- SrTeF6 in C2/m: r²SCAN lowest zone-centre optic mode frequency (negative when imaginary) -25.22 cm^-1
- Sr3Nb2O7 in I4/mmm, neutral Nb vacancy, 24-atom cell: r²SCAN mean outward NN displacement Δr around the defect 0.130 Å, largest atomic shift in the host crystal 0.376 Å
- alpha-WO3 in P4/nmm: DD-RSH-CAM computed largest gap near E_F 2.081 eV, computed energy separation between the highest filled and lowest empty states 2.081 eV [measured: WO3 (P21/c): band gap = 2.7 eV]
- SrNb5O8 in P4/m, Zr substituting for Nb (4-fold site), 1 in 10: PBEsol (remark: doubtful: the average over energy may be far from the value at the Fermi level itself, and can even change the other way) electronic DOS in a window of about ±0.4 eV centered on the Fermi energy 0.225 states/eV per atom
- HfZr2NbN4 in P2/m, Cl incorporated on the N sublattice (next to 2 Hf, 1 Nb and 3 Zr), 1 of 16 replaced: SevenNet-0 (machine-learned potential) substitutional energy 3.17 eV
- YAgS2 in C2, (100) slab, thickness t = 13.3 Å: r²SCAN ionization potential 6.26 eV
- HfAgZn in I4mm, (100) surface, 7.6 Å film: mBEEF (remark: doubtful: it includes the strain energy of another functional's geometry) E_surf 1.56 J/m2
- Sc2InS in R3m, (11-20) slab, thickness t = 5.3 Å: PBEsol work function 3.35 eV